hybrid DFT (HSE06) predicts that Zn$_{2}$Ge in Fm$\bar{3}$m, no. 225 has an E$_{form}$ of 0.07 eV per atom.

r2SCAN+SOC predicts that Zr2PdAu3 in P4mm has an atomic volume of 18.2 Å³/atom.

HISS predicts that Y$_{3}$LaO$_{6}$ in Cm, no. 8 has an enthalpy of mixing ΔH$_{mix}$ from the P$\bar{3}$m1 end members La$_{2}$O$_{3}$ and Y$_{2}$O$_{3}$ of 21.16 meV per atom.

SCAN gives Al$_{2}$CaTe$_{4}$ in I422, no. 97 a calculated minimum direct band gap of 1.839 eV.